LaRh₂GaGe (I4mm)
functional: r2SCAN meta-GGA
G: 63.0 GPa
Young's modulus: 161 GPa
ν: 0.27
crystal density: 8.61 g cm⁻³
bulk modulus B: 118 GPa
universal anisotropy index A^U: 0.23